First-principles data

compound  case  method  remark  result
C_O near the a-SiO2/a-InGaZnO4 interface  1.2 angstroms inside the SiO2 (amorphous) from interface 1  r2SCAN  one site in one model; one charge is only metastable; the same calculation in HSE06 missed its lab check  defect level (0/-1) above EV of a-InGaZnO4 1.92 eV; defect level (-1/-2) above EV of a-InGaZnO4 3.20 eV
W on Ga's site near the interface of amorphous HfO2 on amorphous InGaZnO4  2.8 Å into the amorphous InGaZnO4 from interface 1  HSE06  one site in one model; one charge is only metastable; the glass itself may hold the carrier; a lower state of another sort isn't counted  defect level (+3/+2) above EV of a-InGaZnO4 2.83 eV; defect level (+3/+1) above EV of a-InGaZnO4 2.68 eV